Computed values

Formula  Symmetry  System  Theory  Remark  Result
TaWGe2Si2  Cmmm  -  DFT-r2SCAN  -  computed band gap 0.0 eV
chalcopyrite CuAlSe2  I-42d  -  DFT-PBEsol  doubtful  lattice thermal conductivity κL along c at 300 K 6.506 W/m-K
Ca2ZnNSb  P4/mmm  -  DFT-HSE06  -  heat of formation -0.8 eV atom⁻¹
ZnCd2Hg3Te6  P3m1  -  PET-MAD-S 1.6+D3(BJ) (machine-learned potential)  -  average volume per atom 34 Å3/atom
BaGeTeO6  P-6c2  -  r²SCAN+D3(BJ)-ATM  -  total (electronic + ionic) dielectric constant 9
PbS  P21/m  under an applied pressure of 3 GPa  DFT-r2SCAN  -  wavenumber of the lowest-lying optical phonon at the Brillouin zone centre (negative if imaginary) 37.45 cm^-1
Pt2CuZn5  I4/mmm  -  DFT (LDA)  -  average volume per atom 13 Å3/atom
MoRu2Si  P4/mmm  -  DFT-PBEsol  -  Debye characteristic temperature from elastic data 536.1 K
CsMg4Sb3  P4/mmm  at 2 GPa  DFT-r2SCAN  -  wavenumber of the lowest-lying optical phonon at the Brillouin zone centre (negative if imaginary) 53.04 cm^-1
SbInO3  Pna21  -  DFT-r2SCAN  -  total (electronic + ionic) dielectric constant 24
Ti2NbGeSi5  C2  -  DFT-PBEsol  -  ρ(300 K) 14 micro-ohm cm
Ti3Ni2Ga  P4/mmm  -  DFT-PBEsol  -  heat of formation -0.4 eV atom⁻¹